Calculations on NbW<sub>3</sub>S<sub>8</sub> (P-6m2) with revPBE (remark: doubtful: the average over energy may be far from the value at the Fermi level itself, and can even change the other way) yield a density of states within about 0.4 eV of the Fermi level of 0.186 states/eV per atom.
With PBEsol, we obtain for NbSiO<sub>4</sub> (I4<sub>1</sub>md) (remark: doubtful: a missing or small moment may come from starting with too little spin, or none) a density of states within about 0.4 eV of the Fermi level of 0.385 states/eV per atom.
With r2SCAN, we obtain for Ta<sub>2</sub>NbMoCo<sub>8</sub> (P3m1) a density of states within about 0.4 eV of the Fermi level of 1.098 states/eV per atom, a spin polarisation near the Fermi level of -29.22 % and a largest spin moment on one atom of 1.905 μB.
Calculations on YCo<sub>4</sub>Al<sub>8</sub> (I4/mmm) with RPBE (remark: doubtful) yield a density of states within about 0.4 eV of the Fermi level of 0.670 states/eV per atom.